DFT results

compound; space group; case; functional; result
monoclinic Al8N4AsP3; Cm; +1.5% [010] uniaxial strain; HSE06; "calculated lowest direct band-gap energy E_dir 0.833 eV; ΔE vs. the undeformed cell 2.028 meV atom⁻¹; longitudinal stress in uniaxial tension (+) or compression (−) 2.942 GPa"
monoclinic Cu4ZrSnS6; Cm; -; HSE06; calculated lowest direct band-gap energy E_dir 1.051 eV
orthorhombic SrMg2Pt; Cmcm; -; LDA; atomic volume 23 A^3/atom
orthorhombic AgSbS; Pnma; -; PBEsol; lowest Γ-point phonon frequency excluding acoustic modes (imaginary reported as negative) 17.35 cm⁻¹